First-principles data

At the DFT (r2SCAN) level, CaLaPtAu (Amm2) shows a calculated Eg^SOC of 0.00 eV. At the DFT (r2SCAN) level, RhPtIn4 (P4/mmm) shows a calculated Eg^SOC of 0.00 eV.